DFT results

With DFT-PBE, we obtain for the (110) surface of rock-salt CsF (Fm-3m) (4.3 Å film) a calculated energy band gap of 4.6 eV. When bulk CsF (Fm-3m) is measured, the band gap is 9.8 eV (single crystal, direct).